| Formula | Space group | System | Method | Density of states within about 0.4 eV of the Fermi energy [states/eV per atom] |
|---|---|---|---|---|
| SnSi2Ge3C2 | Pmm2 | - | DFT-PBEsol | 0.295 |
| As2BaPt2 | I4/mmm, #139 | neutral V_{Pt} (4-fold site), 30-atom supercell | r2SCAN+SOC | 0.334 |